Computed values

- Ba4Cu5Ag [C2/m]: DFT (r2SCAN) bulk modulus B 20 GPa
- Hf2ZnGeSi2Se [P4/nmm]: DFT (r2SCAN) bulk modulus B 121 GPa